Simulation summary

According to PBEsol, a (001)-cut slab of Au2Al (thickness ≈ 9 Å, Ga substituted for the outermost Au) has a mean distance to the nearest neighbour of 2.736 Å, a height between the outermost atoms of 7.690 Å and a distance from a replaced site to the nearest atom of the rest of the film of 2.925 Å.
At the PBE level, the (110) delta′-Ti2N surface (film 4.4 angstroms in thickness) shows a mean distance to the nearest neighbour of 1.972 Å, a distance between the film's outermost nuclei of 2.869 Å and a shortest distance between two atoms of 1.931 Å.